First-principles data

| Formula | Space group | Case | Method | Frequency below which heat is carried in 100 nm grains (50%) [cm-1] | Frequency below which heat is carried in 100 nm grains (90%) [cm-1] |
|---|---|---|---|---|---|
| Sr3Y2UP6 | C2/m | at 600 K | r2SCAN+rVV10 | 67 | 128 |
| PbPdF4 | I4/mcm | at 300 K | r2SCAN meta-GGA | 46 | 221 |
| In2SiTe | I-42d, tetragonal | at 300 K | r2SCAN+rVV10 | 44 | 100 |
| orthorhombic KH2PO4 | - | at 300 K | r2SCAN meta-GGA | 59 | 207 |
| MgVO2 | R-3m, rhombohedral | at 600 K | r2SCAN+U | 191 | 391 |
| TlLuSe2 | R-3m | at 300 K | r2SCAN+rVV10 | 53 | 150 |
| Nd3NbO7 | Pnma, orthorhombic | at 300 K | r2SCAN meta-GGA | 72 | 271 |
| PbVO3 | P4mm | at 600 K | r2SCAN+U | 60 | 354 |